{"compound": "monoclinic InSbSe", "space_group": "Cm, No. 8", "system": "Cl_{Se} defect, position 2a, x/a = 0.89, y/b = 0, z/c = 0.22", "method": "DD-RSH-CAM", "ε(+1/−1) − Ev [eV]": 1.52, "Ec − ε(+1/−1) [eV]": 0.25}